DFT results

Calculations on Rh(001) on top of rutile-structured GeO2(100) with r2SCAN+rVV10 with HSE06 band edges yield an n-type Schottky barrier of 0.809 eV.

Calculations on the Au(100) [Fm-3m]/InGaP2(100) [P-4m2] [zincblende (110)] interface, coincidence cell 3 with r2SCAN+rVV10 with HSE06 band edges (remark: this method failed a lab check: a barrier's change between two metals on one substrate) yield an n-type Schottky barrier of 1.03 eV and a p-type Schottky barrier of 0.750 eV.

Calculations on Mo(110) on top of CaO(110) with r2SCAN+rVV10 with HSE06 band edges yield an n-type Schottky barrier of 1.63 eV.

With r2SCAN+rVV10 with HSE06 band edges, we obtain for Os(0001)/1L ZrSe2 (remark: the sheet didn't stay whole; this method failed a lab check: a barrier's change between two contacts, against spectra) an n-type Schottky barrier of 0.448 eV and a p-type Schottky barrier of 0.594 eV.

With r2SCAN+rVV10 with HSE06 band edges, we obtain for Cr(110) on top of CaWO4(001) an n-type Schottky barrier of 1.15 eV.

Calculations on the Au(110) [Fm-3m]/ZnCr2O4(110) [Fd-3m] interface, coincidence cell 2 with r2SCAN+rVV10 with HSE06 band edges (remark: this method failed a lab check: a barrier's change between two metals on one substrate) yield an n-type Schottky barrier of 2.13 eV and a p-type Schottky barrier of 2.13 eV.

Calculations on In(101) on top of MgWO4(010) with r2SCAN+rVV10 with HSE06 band edges yield an n-type Schottky barrier of 0.664 eV.

With r2SCAN+rVV10 with HSE06 band edges, we obtain for the Ag(111) [Fm-3m]/AlPO4(0001) [P3121] interface (remark: this method failed a lab check: a barrier's change between two metals on one substrate) an n-type Schottky barrier of 3.53 eV and a p-type Schottky barrier of 4.31 eV.

Calculations on I41/amd Mo2N(001) on I4/m Ba2CaWO6(110) with r2SCAN+rVV10 with HSE06 band edges (remark: this method failed a lab check: a barrier's change between two metals on one substrate) yield an n-type Schottky barrier of 1.09 eV and a p-type Schottky barrier of 3.15 eV.

Calculations on a-Nd0.6Hf0.4O1.7 on top of GaN with r2SCAN with hybrid band edges (remark: a learned potential made the glass; this method failed a lab check: barrier for electrons; 4f levels left out) yield a conduction band offset ΔE_c (positive if lower in the semiconductor) of 1.75 eV.

With r2SCAN+rVV10 with HSE06 band edges, we obtain for Pt(111)/1L SnO (remark: the sheet didn't stay whole; this method failed a lab check: a barrier's change between two contacts, against spectra) an n-type Schottky barrier of 1.75 eV and a p-type Schottky barrier of 2.24 eV.

Calculations on the ZrTe5(021) [Cmcm]/Li2AgSb(110) [F-43m] interface with r2SCAN+rVV10 with HSE06 band edges (remark: this method failed a lab check: a barrier's change between two metals on one substrate) yield an n-type Schottky barrier of 1.01 eV and a p-type Schottky barrier of -0.350 eV.

With r2SCAN+rVV10 with HSE06 band edges, we obtain for ZrN(100)/1L MoTe2 (remark: this method failed a lab check: a barrier's change between two contacts, against spectra) an n-type Schottky barrier of 0.467 eV and a p-type Schottky barrier of 0.909 eV.

Calculations on the TaB2(0001) [P6/mmm]/BaSi2O5(100) [Pnma] interface with r2SCAN+rVV10 with HSE06 band edges (remark: this method failed a lab check: a barrier's change between two metals on one substrate) yield an n-type Schottky barrier of 5.70 eV and a p-type Schottky barrier of 0.978 eV.

Calculations on Fm-3m Cu(100) on Pna21 CdP2(100) with r2SCAN+rVV10 with HSE06 band edges (remark: this method failed a lab check: a barrier's change between two metals on one substrate) yield an n-type Schottky barrier of 0.993 eV and a p-type Schottky barrier of 1.12 eV. Experimentally, Cu on CdP2 has a Schottky barrier for electrons of 1.15 eV (single crystal, 2e+16 carriers per cm³, n-type, metal deposited in vacuum, cleaved surface).

With r2SCAN+rVV10 with HSE06 band edges, we obtain for Ag(001) on top of SnO2(100) an n-type Schottky barrier of -0.713 eV. In the lab, Ag on SnO2 shows a Schottky barrier for electrons of 0.65 eV (298 K, photoresponse).